DFT results

AM05 run on As₂O₃ in P3̄m1 finished: theoretical band-gap energy = 0.64 eV [measured: As2O3 (monoclinic, P21/c): band gap 4.0 eV]
PET-OMAD-S (machine-learned potential) run on L11 CuPt in R3̄m, under biaxial strain of -0.5% in the (0001) plane finished: E_strained − E_unstrained = 0.832 meV atom⁻¹, mean biaxial stress (tension positive) = -2.021 GPa